DFT results

Task: estimate the HSE result for monoclinic LaSbS₂Br₂ in P2₁/c (geometry optimized at the r²SCAN+rVV10 level).
Answer: theoretical minimum direct energy gap 3.04 eV

Task: estimate the rev-vdW-DF2 result for hexagonal Pr₃Ga₃Ge₂O₁₀S₃ in P6̄2c.
Answer: ΔH_f -2.23 eV per atom